Calculated properties

Calculations on interstitial O near the interface of SiO2 on Si0.5Ge0.5(001) strained to Si (8.6 Å into the Si0.5Ge0.5 from interface 1, bonded to 2 Si at charge 0) with r2SCAN (remark: one site in one model; shallow levels aren't counted) yield a stable charge across the gap of Si0.5Ge0.5 of 0.00 e.